formula, space group, system, method, remark, result
In3Ga4P5As2, Cm, "neutral P-on-In antisite (site 3 of 3), 42-atom cell, from the pure elements", r²SCAN+D3(BJ)-ATM, -, formation enthalpy 2.0 eV
Ga₄Mg₃Zn, No. 2, "neutral magnesium antisite on the gallium site, supercell of 32 atoms", DFT (r2SCAN), -, electronic DOS in a window of about ±0.4 eV centered on the Fermi energy 0.322 states/eV per atom
C₂CoFe₃Mn₂Sc₂, No. 69, -, DFT (PBEsol), -, formation energy -0.2 eV/atom
Ge7Si, Pm, "neutral Ge vacancy (site 2 of 7), 32-atom cell", revTPSS, "doubtful: the moment doesn't fit the electron count, so bands are partly filled on this k-mesh", calculated gap between the highest occupied and lowest unoccupied levels 0.000 eV
CoS₂Ti₆, No. 189, "(10-10) surface plane, thickness t = 17.3 Å", vdW-DF-cx, -, work function Φ 3.1 eV
CsIBr2, R-3m, "(11-20) surface, 12.8 Å film", r²SCAN+SOC, -, EA 3.9 eV
BrINp₂O₂, No. 74, -, rev-vdW-DF2, -, average volume per atom 23 Å3/atom
BiMnSe3, P21/m, "(100) surface, 12.0 Å film", mBEEF, -, magnetic moment 0.8 Bohr magnetons per atom
MoNbS₂Se₂, No. 8, -, r²SCAN+D3(BJ), -, formation energy -1.0 eV/atom
Co₃Cu, No. 187, -, DFT (r2SCAN), -, cell parameter a 2.476 Å; c 16.47 Å
NbPd₈, -, "slab model of the (100) surface, thickness ≈ 8 Å, indexed as {110} in the underlying cubic cell, Ag substituted for the outermost Pd", DFT (r2SCAN), -, electronic DOS in a window of about ±0.2 eV centered on the Fermi energy 0.437 states/eV per atom
RhCoCuAl3, Amm2, -, MS-B86bl, -, electronic DOS in a window of about ±0.2 eV centered on the Fermi energy 0.507 states/eV per atom
Ni₄O₈Sr, No. 166, "nitrogen atom occupying an oxygen lattice site (site 2 of 2), 1-in-16 replacement", DFT (r2SCAN), -, electronic DOS in a window of about ±0.4 eV centered on the Fermi energy 0.336 states/eV per atom; electron spin polarization in an energy window around EF 58.40 %; total spin moment ms of the cell 2.997 μB; maximum site-projected spin moment 1.167 μB
Ga₃La₂Pt₄Si, No. 21, "mercury atom occupying a gallium lattice site (5-fold site), 1-in-9 replacement", DFT (PBEsol), -, energy of substitution 1.2 eV
HfN₇Ti₂Zr₄, No. 160, -, SOGGA11, -, electronic DOS in a window of about ±0.4 eV centered on the Fermi energy 0.357 states/eV per atom
BaO₃RhSr, No. 12, "(100) surface plane, thickness t = 19.6 Å", hybrid DFT (HSE06), doubtful: it includes the strain energy of another functional's geometry, surface energy per unit area 0.5 J/m^2
A15 Nb3Al, Pm-3n, "Pt substituting for Al, 6.25% Pt", MS-B86bl, -, electronic DOS in a window of about ±0.4 eV centered on the Fermi energy 1.166 states/eV per atom
Al₂GaN₂P, No. 156, "(11-20) surface plane, thickness t = 8.3 Å", DFT (r2SCAN), -, ionisation energy 4.9 eV
As₂BeSi, No. 31, -, SevenNet-0 (machine-learned potential), -, Debye temperature (elastic) 285.2 K
Ag₂MgSnTe₄, No. 82, -, BLYP, doubtful, calculated widest gap in the density of states around EF 0.662 eV
2H beta-CCuNS, -, "tellurium atom occupying a sulfur lattice site, 1-in-8 replacement", DFT (r2SCAN), -, cell parameter a 3.861 Å; c 10.98 Å; average nearest-neighbor distance at the doped site 2.033 Å; volumetric strain based on volume per atom 4.463 %
B₂Ti₂W, No. 127, "(100) surface plane, thickness t = 12.0 Å", r²SCAN+D3(BJ)-ATM, -, calculated band gap Eg 0.0 eV
D03 Mn₃Si, -, "rhodium atom occupying a silicon lattice site, x_Rh = 25%", LDA (VWN), doubtful: the result may owe much to the strain of another method's geometry, electronic DOS in a window of about ±0.4 eV centered on the Fermi energy 1.282 states/eV per atom; electron spin polarization in an energy window around EF 43.36 %; total spin moment ms of the cell 2.209 μB; maximum site-projected spin moment 2.566 μB
LiBa4Ta3O12, Im-3m, "neutral O vacancy (6-fold site), 40-atom cell", hybrid DFT (HSE06), -, calculated widest gap in the density of states around EF 2.322 eV; calculated gap between the highest occupied and lowest unoccupied levels 1.142 eV
As₅Ga₄In₄P₃, No. 156, "silicon atom occupying a gallium lattice site (site 3 of 4), 1-in-12 replacement", DFT (PBEsol), -, calculated gap between the highest occupied and lowest unoccupied levels 0.000 eV
K₂SbTe₄Y, No. 10, "neutral antimony antisite on the yttrium site, supercell of 32 atoms", TM, -, calculated widest gap in the density of states around EF 1.306 eV; calculated gap between the highest occupied and lowest unoccupied levels 1.306 eV
CaAs2, Pnma, -, PET-OMAD-S (machine-learned potential), -, lowest ω_opt(Γ) (< 0 if imaginary) 45.60 cm⁻¹
O₆PtSrTe, No. 149, -, DFT (PBEsol), -, hole effective mass (harmonic mean over directions) 2.651 m_e; Hill shear modulus 45.94 GPa; Hill-averaged Young's modulus 120.2 GPa; C11 218.7 GPa; C12 114.0 GPa
N₂OSi₂, No. 36, "hydrogen atom occupying an oxygen lattice site, 1-in-12 replacement", DFT (r2SCAN), -, total spin moment ms of the cell 1 μB; maximum site-projected spin moment 0.115 μB
CaCu4Zn2, I4/mmm, "(101) surface, 11.7 Å film", HSE12s, doubtful: it includes the strain energy of another functional's geometry, surface energy per unit area 1.1 J/m^2
Ga₂PdRu, No. 123, "(110) surface plane, thickness t = 4.3 Å", mBEEF, -, calculated band gap Eg 0.0 eV
K₂O₃SW, No. 2, "tantalum atom occupying a tungsten lattice site, 1-in-4 replacement", hybrid DFT (HSE06), -, cell parameter a 13.15 Å; cell length b 6.215 Å; c 7.754 Å; average of the 3 shortest interatomic distances from the doping site 1.814 Å; volumetric strain based on volume per atom 0.224 %